Calculated properties

Q: What does DFT (PBEsol) give for the strontium niobium oxide Sr2NbO4 [#139] (wavelength: 633, thickness: 10)?
A: The minimum principal-axis plasma energy ħω_p,min is 1.18 eV, the ratio of the two largest principal plasma energies (smaller/larger) is 1, the width of the transparency window above the lowest plasmon is 0.34 eV, the spectral reflectance at 633 nm is 7 %, the −ε_1/ε_2 at 633 nm is 0.00 and the CIE L* is 33.

Q: What does r2SCAN+rVV10 give for Ga4GeN5 [#82]?
A: The minimum principal-axis plasma energy ħω_p,min is 3.80 eV, the ratio of the two largest principal plasma energies (smaller/larger) is 0.93, the solar-weighted absorptance of a planar surface is 54 %, the daylight transmittance at a film thickness of 10 nm is 96 %, the −ε_1/ε_2 at 633 nm is 0.00 and the spectral reflectance at 633 nm is 1 %.

Q: What does r2SCAN meta-GGA give for the scandium zirconium nitride ScZr6N8 [#225]?
A: The minimum principal-axis plasma energy ħω_p,min is 5.44 eV, the ratio of the two largest principal plasma energies (smaller/larger) is 1, the solar-weighted absorptance of a planar surface is 47 %, the daylight transmittance at a film thickness of 10 nm is 78 %, the −ε_1/ε_2 at 633 nm is 0.00 and the spectral reflectance at 633 nm is 18 %.

Q: What does r2SCAN meta-GGA give for the copper gallium silicide Cu37Ga9Si6 [#160] (wavelength: 633, thickness: 10)?
A: The minimum principal-axis plasma energy ħω_p,min is 3.27 eV, the ratio of the two largest principal plasma energies (smaller/larger) is 0.96, the spectral reflectance at 633 nm is 69 %, the −ε_1/ε_2 at 633 nm is 0.52, the CIE L* is 86 and the colour coordinate a* is 0.00.

Task: estimate the r2SCAN+rVV10 result for GaB4N4 [P-6m2].
Answer: minimum principal-axis plasma energy ħω_p,min 0.12 eV, ratio of the two largest principal plasma energies (smaller/larger) 1, solar-weighted absorptance of a planar surface 42 %, daylight transmittance at a film thickness of 10 nm 90 %, −ε_1/ε_2 at 1550 nm 2.27 and spectral reflectance at 1550 nm 63 %

Task: estimate the r2SCAN+rVV10 result for the lead lutetium manganese telluride PbLuMn2Te8 [#99] (wavelength: 633, thickness: 10).
Answer: minimum principal-axis plasma energy ħω_p,min 0.21 eV, ratio of the two largest principal plasma energies (smaller/larger) 1, width of the transparency window above the lowest plasmon 0.00 eV, spectral reflectance at 633 nm 44 %, −ε_1/ε_2 at 633 nm 0.00 and CIE L* 58

Q: What does r2SCAN meta-GGA give for CaHf2N3 [C2/m]?
A: The minimum principal-axis plasma energy ħω_p,min is 4.99 eV, the ratio of the two largest principal plasma energies (smaller/larger) is 0.96, the solar-weighted absorptance of a planar surface is 44 %, the daylight transmittance at a film thickness of 200 nm is 18 %, the −ε_1/ε_2 at 555 nm is 0.00 and the spectral reflectance at 555 nm is 4 %.

Task: estimate the r2SCAN meta-GGA result for BaAg5 [P6/mmm].
Answer: minimum principal-axis plasma energy ħω_p,min 3.85 eV, ratio of the two largest principal plasma energies (smaller/larger) 0.55, solar-weighted absorptance of a planar surface 27 %, −ε_1/ε_2 at 1064 nm 1.49, spectral reflectance at 1064 nm 80 % and reflectance difference between polarizations at 1064 nm 20 points

Task: estimate the r2SCAN meta-GGA result for B1 LuTe.
Answer: minimum principal-axis plasma energy ħω_p,min 6.14 eV, ratio of the two largest principal plasma energies (smaller/larger) 1, solar-weighted absorptance of a planar surface 40 %, daylight transmittance at a film thickness of 10 nm 64 %, −ε_1/ε_2 at 633 nm 0.75 and spectral reflectance at 633 nm 53 %

Q: What does r2SCAN meta-GGA give for La2Sb2O7 [#227]?
A: The minimum principal-axis plasma energy ħω_p,min is 1.82 eV, the ratio of the two largest principal plasma energies (smaller/larger) is 1, the solar-weighted absorptance of a planar surface is 77 %, the daylight transmittance at a film thickness of 10 nm is 77 %, the −ε_1/ε_2 at 633 nm is 0.00 and the spectral reflectance at 633 nm is 15 %.

Task: estimate the r2SCAN meta-GGA result for the indium sulfide In4S5 [#87] (wavelength: 633, thickness: 10).
Answer: minimum principal-axis plasma energy ħω_p,min 3.14 eV, ratio of the two largest principal plasma energies (smaller/larger) 0.62, width of the transparency window above the lowest plasmon 0.37 eV, spectral reflectance at 633 nm 12 %, −ε_1/ε_2 at 633 nm 0.00 and CIE L* 45

Task: estimate the r2SCAN meta-GGA result for intermetallic Li2ZnGa [#215].
Answer: minimum principal-axis plasma energy ħω_p,min 6.05 eV, ratio of the two largest principal plasma energies (smaller/larger) 1, solar-weighted absorptance of a planar surface 33 %, daylight transmittance at a film thickness of 10 nm 51 %, −ε_1/ε_2 at 633 nm 0.31 and spectral reflectance at 633 nm 33 %

Task: estimate the DFT (PBEsol) result for Mg4Ti2O3N3 [#164] (wavelength: 555, thickness: 200).
Answer: minimum principal-axis plasma energy ħω_p,min 0.03 eV, ratio of the two largest principal plasma energies (smaller/larger) 1, spectral reflectance at 555 nm 13 %, −ε_1/ε_2 at 555 nm 0.00, CIE L* 47 and colour coordinate a* 19

Q: What does r2SCAN meta-GGA give for the scandium nickel carbide ScNiC2 [#129] (wavelength: 633, thickness: 10)?
A: The minimum principal-axis plasma energy ħω_p,min is 3.93 eV, the ratio of the two largest principal plasma energies (smaller/larger) is 0.99, the spectral reflectance at 633 nm is 49 %, the −ε_1/ε_2 at 633 nm is 0.05, the CIE L* is 73 and the colour coordinate a* is 2.

Q: What does r2SCAN meta-GGA give for the barium lanthanum oxide BaLa4O6 [#63]?
A: The minimum principal-axis plasma energy ħω_p,min is 0.33 eV, the ratio of the two largest principal plasma energies (smaller/larger) is 0.80, the solar-weighted absorptance of a planar surface is 65 %, the daylight transmittance at a film thickness of 10 nm is 82 %, the −ε_1/ε_2 at 633 nm is 0.00 and the spectral reflectance at 633 nm is 20 %.

Task: estimate the DFT (PBEsol) result for the magnesium titanium nitride MgTi3N4 [#221] (wavelength: 633, thickness: 10).
Answer: minimum principal-axis plasma energy ħω_p,min 5.69 eV, ratio of the two largest principal plasma energies (smaller/larger) 1, width of the transparency window above the lowest plasmon 0.00 eV, spectral reflectance at 633 nm 17 %, −ε_1/ε_2 at 633 nm 0.00 and CIE L* 57